Computed values

When TiO2 (anatase, I41/amd) is measured, the smallest direct gap is 3.5 eV. PBE0 predicts that trigonal titanium dioxide (space group P3₂21) has a calculated smallest direct gap of 5.772 eV.